First-principles data

| Crystal | System | Theory | Remark | Base-10 logarithm of the unimolecular rate constant from the adsorbed state in s⁻¹ at 250 °C |
|---|---|---|---|---|
| hydroxyl-covered wurtzite ZnO(0001) (bridging OH coverage 5.6 nm⁻²) | reaction Ru(EtCp)2 → Ru(EtCp)* + EtCp* (Ru(EtCp)2 = bis(ethylcyclopentadienyl)ruthenium) at a full inhibitor layer of (dimethylamino)trimethylsilane (bound by SiMe3(NMe2) + H* → SiC3H9* + C2H7N; 2.8 per nm²), 1.44 nm² cell, gas at 10 Pa | transition-state theory on HSE06-D3(BJ)//r2SCAN+rVV10 | not checked against measurements; from a constrained structure, not a true saddle; other bonds change too; the polar slab has an unscreened field; with estimated vibrations | -42.6 |
| clean Cu(111) | reaction Ru(chd)(CO)3 → Ru(chd)(CO)2* + CO* (Ru(chd)(CO)3 = tricarbonyl(1,3-cyclohexadiene)ruthenium) at a full inhibitor layer of butanethiol (bound by BuSH → C4H9S* + ½ H2; 6.1 per nm²), 1.48 nm² cell, gas at 10 Pa | transition-state theory on rev-vdW-DF2//r2SCAN+rVV10 | not checked against measurements; a surface atom is drawn up, over an unknown barrier; from a constrained structure, not a true saddle; with estimated vibrations | -31.4 |
| a-HfO2 with a surface OH coverage of 6.7 per nm² | reaction Si3H8 → SiH(SiH3)2* + H*, 1.19 nm² cell, gas at 10 Pa | transition-state theory on ωB97M-V//r2SCAN+rVV10 | r2SCAN+rVV10 missed its lab check on sticking probabilities; one patch of a glass that a learned potential made; with estimated vibrations | 0.2 |
| clean Mo(110) | reaction Ta(NtBu)(NMe2)3 → Ta(NtBu)(NMe2)2* + NMe2* (Ta(NtBu)(NMe2)3 = (tert-butylimido)tris(dimethylamido)tantalum) at a full inhibitor layer of butanethiol (bound by BuSH → C4H9S* + ½ H2; 5.9 per nm²), 1.54 nm² cell, gas at 10 Pa | transition-state theory on optB88-vdW//r2SCAN+rVV10 | not checked against measurements; from a constrained structure, not a true saddle; with estimated vibrations | -69.4 |